Simulation summary

* C54 TiGe2 (space group Fddd), (100) surface, 3.8 Å film: optB88-vdW (remark: doubtful: it includes the strain energy of another functional's geometry) specific surface energy 1.39 J m-2
* (110) ordered InP₀.₅As₀.₅ surface (space group I4̄2d), 4.2 Å film: PET-OMAD-S (machine-learned potential) specific surface energy 0.53 J m-2
* tetragonal AgI (space group P4/nmm): PBE+D3(BJ) unit-cell edge length a 4.391 Å, unit-cell parameter c 6.256 Å, ρ 6.463 g/cm^3, average nearest-neighbour interatomic distance 2.893 Å, mean interlayer d-spacing 6.256 Å; vs experimental value: AgI (phase not stated): density = 5.67 g/cm³ (298 K)
* Ag₂CuSn (space group Pmn2₁): PET-OMat-S (machine-learned potential) (remark: without LO-TO splitting) ω_max(Γ) 160 1/cm
* (112̄0) BiNaSe₂ surface (space group R3m), 7.4 Å film: GGA-PBEsol electron affinity χ 3.67 eV
* (0001) N₂Zr₃ surface (space group R3̄c), 7.9 Å film: PET-OMat-S (machine-learned potential) specific surface energy 2.18 J m-2
* Si3CGe2 (space group Imm2): GGA-PBEsol unit-cell edge length a 3.599 Å, b lattice parameter 10.94 Å, unit-cell parameter c 5.166 Å
* Ga3P2As (space group P3m1): GLLB-SC calculated minimum direct energy gap 2.155 eV